Calculated properties

We ran BLYP on ordered Cd<sub>0.25</sub>Hg<sub>0.75</sub>S<sub>0.5</sub>Te<sub>0.5</sub> (R3m) and found that its calculated E<sub>LUMO</sub> − E<sub>HOMO</sub> is 0.000 eV.

We ran PBEsol on a (010) slab of Ni<sub>2</sub>Pt (approximately 11 Å thick) and found that its net magnetic moment μ is 0.62 μB per atom.

We ran r²SCAN on Mo<sub>2</sub>V<sub>2</sub>W (R-3m) and found that its density of states within about 0.2 eV of the Fermi energy is 0.557 states/eV per atom.

When SSb<sub>6</sub>Te<sub>8</sub> (Cm) is calculated with r2SCAN+D3(BJ), the heat of formation is -0.14 eV atom⁻¹.

We ran HSE06 on Sb<sub>2</sub>SnSr<sub>2</sub> (Cmc2<sub>1</sub>) and found that its mean atomic volume is 34.7 Å3/atom.

When a Ge<sub>2</sub>NpRh<sub>2</sub>(100) slab (I4/mmm) (6.1 Å thick) is calculated with LDA, the density of states within about 0.2 eV of the Fermi energy is 2.422 states/eV per atom, the spin polarization near E<sub>F</sub> is 77.37 % and the maximum spin magnetic moment on a single atom is 3.876 μB.

We ran PET-OMat-S (machine-learned potential) on Ni<sub>2</sub>RuW (I-4m2) and found that its lowest Γ-point phonon frequency excluding acoustic modes (imaginary reported as negative) is 141.6 cm^-1.

When a CCaFe(100) slab (P4/nmm) (12.0 Å thick) is calculated with PBEsol, the density of states within about 0.2 eV of the Fermi energy is 0.568 states/eV per atom.

When YScIn2N4 (C2/m) is calculated with HSE06, the calculated largest gap near E<sub>F</sub> is 2.158 eV and the calculated E<sub>LUMO</sub> − E<sub>HOMO</sub> is 2.158 eV.

We ran HSE06 on As<sub>2</sub>Ga<sub>5</sub>InP<sub>4</sub> (Cm) and found that its calculated largest gap near E<sub>F</sub> is 1.704 eV and its calculated E<sub>LUMO</sub> − E<sub>HOMO</sub> is 1.704 eV.

When MoNbW<sub>4</sub> (Amm2) is calculated with PBEsol (remark: without LO-TO splitting), the highest-frequency Γ mode without LO–TO splitting is 262 cm^-1.

When MnPt4Co5 (P4/m) is calculated with PBEsol, the mean atomic volume is 12.7 Å3/atom.

We ran HSE06 on a neutral missing Al atom in Al<sub>3</sub>CoSn<sub>2</sub>Y<sub>3</sub> (P31m) (27-atom supercell) and found that its density of states within about 0.4 eV of the Fermi energy is 0.288 states/eV per atom.

We ran PBEsol on an AlB2-type B<sub>2</sub>Sc(10-11) slab (P6/mmm) (4.3 Å thick) and found that its specific surface energy is 2.69 J m-2.

When Si substituting for Ga in In5GaSe3S3 (P3m1) (1 in 4) is calculated with rVV10 (remark: doubtful), the net magnetic moment of the simulation cell (spin only) is 0.134 μB and the maximum spin magnetic moment on a single atom is 0.015 μB.

We ran PET-OMat-S (machine-learned potential) on ordered Sn<sub>0.5</sub>Ge<sub>0.5</sub>S<sub>1.5</sub>Se<sub>0.25</sub>Te<sub>0.25</sub> (Cm) and found that its heat of formation is -0.22 eV atom⁻¹.